Simulation summary

With r²SCAN, we obtain for gallium phosphide (F4̄3m) (in shear on (111) along [-1-12], other stresses relaxed) a strain perpendicular to the slip plane at a shear strain of 1.4% of 0.0 %, a strain perpendicular to the slip plane at a shear strain of 3.5% of 0.0 %, a strain perpendicular to the slip plane at a shear strain of 7% of 0.1 %, a strain perpendicular to the slip plane at a shear strain of 10.5% of 0.3 %, a strain perpendicular to the slip plane at a shear strain of 14% of 0.6 % and a strain perpendicular to the slip plane at a shear strain of 17.5% of 1.0 %. Calculations on an ordered alloy with As on 1 of 16 Ge sites in Ge (Fd-3m) (neutral Ge15As cell of symmetry F-43m, in shear on (111) along [11-2], other stresses relaxed) with r²SCAN yield a strain perpendicular to the slip plane at a shear strain of 21% of 0.8 %, a strain perpendicular to the slip plane at a shear strain of 24.5% of 0.7 %, a strain perpendicular to the slip plane at a shear strain of 28% of 0.5 %, a strain perpendicular to the slip plane at a shear strain of 31.5% of 0.2 %, a strain perpendicular to the slip plane at a shear strain of 33.2% of 0.1 % and a strain perpendicular to the slip plane at a shear strain of 35% of -0.1 %.